- ScRh4 [I4/m], (110) surface, 8.6 Å film: HSE work function φ 4.67 eV
- (10-11)-oriented GeSb2Se2Te2 surface [R-3m, rhombohedral], d_slab = 7.1 Å: GGA-PBEsol work function φ 4.55 eV
- (100)-oriented AgPd8Fe2 surface [C2/m, monoclinic], d_slab = 19.8 Å: GGA-PBEsol work function φ 4.60 eV
- (100)-oriented Zn2Pt2La surface [I4/mmm, tetragonal], d_slab = 8.0 Å: r2SCAN+SOC work function φ 3.76 eV
- IrLa2Ge, (100) thin film, ca. 11 Å thick, in the ordered crystal's own setting: HSE work function φ 3.29 eV
- (110)-oriented Ag3La5 surface [P4/mmm, tetragonal], d_slab = 13.3 Å: r2SCAN+D3(BJ) work function φ 2.84 eV
- LuVO3 [Pnma], (001) surface, 7.7 Å film: GGA-PBEsol work function φ 3.26 eV
- (11-20)-oriented GaNb2C surface [R-3m, rhombohedral], d_slab = 4.7 Å: r²SCAN work function φ 3.58 eV
- SnSb3Te6, two-dimensional structure: HSE work function φ 4.98 eV
- (11-20)-oriented PtSrBa surface [P3m1, trigonal], d_slab = 11.0 Å: r2SCAN+D3(BJ) work function φ 2.42 eV
- (110)-oriented VGeO4 surface [I4_1md, tetragonal], d_slab = 4.4 Å: GGA-PBEsol work function φ 5.54 eV
- (100)-oriented Ru2CaC2 surface [I4/mmm, tetragonal], d_slab = 7.5 Å: r²SCAN work function φ 4.44 eV
- (001)-oriented In2Ag2Au3 surface [C2/m, monoclinic], d_slab = 12.9 Å: MS-PBEl work function φ 4.65 eV
- (010)-oriented CuP4 surface [P2_1/c, monoclinic], d_slab = 9.7 Å: WC work function φ 4.90 eV
- (010)-oriented WTi2ZrN2 surface [Amm2, orthorhombic], d_slab = 3.5 Å: MS0 work function φ 3.58 eV
- Hf2Ni4ZnAl [P-3m1], (10-10) surface, 3.5 Å film: r²SCAN work function φ 3.76 eV
- La3Co2Ge4 [C2/m], (010) surface, 6.2 Å film: HSE work function φ 3.31 eV
- (10-10)-oriented Al3AuY3Ge2 surface [P-62m, hexagonal], d_slab = 6.0 Å: GGA-PBEsol work function φ 3.04 eV
- (010)-oriented Pd2Se3 surface [Pbcn, orthorhombic], d_slab = 9.8 Å: HSEsol work function φ 5.70 eV
- Al2NiPd6, (001) thin film, ~12 Å thick ({110} of the parent tetragonal lattice), outermost Al replaced by Ga: HSE work function φ 4.80 eV
- (110)-oriented Ga2Ag7Au2 surface [C2/m, monoclinic], d_slab = 13.9 Å: DFT-LDA work function φ 4.53 eV
- Sr2Ca2Mg [I4/mmm], (110) surface, 14.7 Å film: GGA-PBEsol work function φ 2.76 eV
- WTaS3Te, Sb-for-Te substitution (Sb_{Te}) in a sheet, substitution level 1/6: r2SCAN+D3(BJ) (remark: doubtful) work function φ 5.78 eV
- V5Mo3 [P4/mmm], (110) surface, 4.3 Å film: r²SCAN work function φ 4.59 eV